We ran PBEsol on monoclinic Li5In3O4 (space group C2/m) and found that its ΔHf is -1.14 eV atom⁻¹.
We ran r2SCAN on tetragonal PdNbGe (space group P4/nmm) and found that its average volume per atom is 16.7 Å³ per atom.
We ran PBEsol+D3 on monoclinic GaAgSSe (space group Pm) and found that its DOS near EF (about ±0.2 eV) is 0.349 states/eV per atom.
We ran PBEsol on orthorhombic Si3CO8 (space group Cmmm) and found that its average volume per atom is 7.6 Å³ per atom.
We ran r2SCAN on InGaAs2 (space group P4/mmm) and found that its average volume per atom is 21.9 Å³ per atom.
We ran PBEsol on SnAs2Te4 (space group I-4m2) and found that its average volume per atom is 29.1 Å³ per atom.
We ran PBEsol on Cu2CdSnO4 (space group P-3m1) (at 20 GPa) and found that its ΔV/V is -14.30 %.
We ran LDA on cubic perovskite CaRbCl3 and found that its VRH shear modulus G is 15.29 GPa, its Hill-averaged Young's modulus is 39.67 GPa, its elastic constant C11 is 76.49 GPa, its elastic constant C12 is 10.55 GPa and its elastic constant C44 is 8.62 GPa.